First-principles data

formula & space group & method & remark & ΔE$_f$ [eV per atom] \\
\hline
VSnSe$_2$Te$_2$ & P2/m, #10 & rVV10 & not the ground state & -0.28 \\
LaCoGaSi & Cmcm, #63 & HSE06 hybrid DFT & - & -0.52 \\
SrLa$_2$RuO$_6$ & R$\bar{3}$, #148 & LAK & doubtful: it includes the strain energy of another functional's geometry & -2.91 \\
RuPdGe2Si2 & R-3m & DFT (PBEsol) & - & -0.21 \\
Zr$_4$AlIn & Cm, #8 & HSE06 hybrid DFT & doubtful: it includes the strain energy of another functional's geometry & -0.36 \\
C$_{14}$N$_2$H$_6$SeS & P1, #1 & r²SCAN+D3(BJ) & - & 0.04 \\
ZnHg$_4$Se$_2$Te$_3$ & Cm, #8 & mBEEF & doubtful: it includes the strain energy of another functional's geometry & -0.30 \\
K$_5$AgAs$_2$ & R$\bar{3}$m, #166 & r2SCAN meta-GGA & - & -0.48 \\
PbSn$_4$HgSe$_6$ & P2/m, #10 & PET-OMat-S (machine-learned potential) & - & -0.39 \\
PbCdSeTe & P$\bar{4}$m2, #115 & DFT-LDA & - & -0.24 \\
Pd$_7$Cu$_2$ & C2/m, #12 & RPA@r²SCAN & - & -0.07 \\
Pb$_3$S$_2$Te & C2/c, #15 & LAK & doubtful: it includes the strain energy of another functional's geometry & -0.61 \\